Task: estimate the DFT (PBEsol) result for Na8CdSb3 (P-6, no. 174) (two widely spaced dopants).
Answer: shortest Cd···Cd pair distance d_min 5.282 Å